Computed values

compound  symmetry  functional  calculated least direct gap [eV]  density [g/cm³]  energy above competing phases [meV/atom]
monoclinic AgGePH$_3$Br$_3$  Pc  DFT-HSE06  3.56  3.20  -27